Calculated properties

r²SCAN+U predicts that monoclinic ordered Mg0.75Zn0.25V2O4 in C2, No. 5 has a C46 of 0.0 GPa.

r²SCAN+rVV10 predicts that Ag2InGeSe4 in Pmn21 has a C11 of 96.4 GPa, a C12 of 48.4 GPa, a C13 of 45.4 GPa, a C22 of 54.2 GPa, a C23 of 28.3 GPa and a C33 of 73.8 GPa.

r²SCAN+rVV10 gives orthorhombic CsYCdSe3 in Cmcm, No. 63 a C44 of 10.7 GPa, a C55 of 23.8 GPa and a C66 of 16.1 GPa.

r²SCAN predicts that monoclinic Pd5B in Cm, No. 8 has a C11 of 262 GPa, a C12 of 120 GPa, a C13 of 143 GPa, a C22 of 306 GPa, a C23 of 130 GPa and a C33 of 243 GPa.

r²SCAN+rVV10 predicts that monoclinic calcium chloride iodide in C2/m, No. 12 has a C44 of 11.8 GPa, a C55 of 5.0 GPa, a C66 of 9.5 GPa, a C15 of 2.0 GPa, a C25 of -0.1 GPa and a C35 of -7.6 GPa.

r²SCAN+rVV10 gives C9H12N4O in P21 a C11 of 25.7 GPa, a C12 of 11.6 GPa, a C13 of 10.3 GPa, a C22 of 18.9 GPa, a C23 of 9.6 GPa and a C33 of 16.7 GPa.

r²SCAN+U+rVV10 gives triclinic Co(N2H5)2(SO4)2 in P-1, No. 2 a C11 of 114 GPa, a C12 of 42.4 GPa, a C13 of 27.8 GPa, a C22 of 68.3 GPa, a C23 of 23.5 GPa and a C33 of 90.0 GPa.

r²SCAN gives monoclinic Y3Ni4Zn2 in C2/m, No. 12 a C46 of 11.5 GPa.

r²SCAN gives tetragonal Zr4PdZn in P4/mmm, No. 123 a C11 of 186 GPa, a C12 of 74.4 GPa, a C13 of 98.6 GPa, a C33 of 129 GPa, a C44 of 72.1 GPa and a C66 of 45.8 GPa.

r²SCAN+rVV10 predicts that La2BC in C2/m has a C44 of 28.6 GPa, a C55 of 11.2 GPa, a C66 of 3.8 GPa, a C15 of -2.0 GPa, a C25 of -1.7 GPa and a C35 of 13.1 GPa.

r²SCAN gives monoclinic Ca3Pt2Si4 in C2/m, No. 12 a C46 of -8.8 GPa.

r²SCAN gives orthorhombic Ca2Fe2Co3C4 in Fmmm, No. 69 a C11 of 421 GPa, a C12 of 104 GPa, a C13 of 94.4 GPa, a C22 of 281 GPa, a C23 of 132 GPa and a C33 of 442 GPa.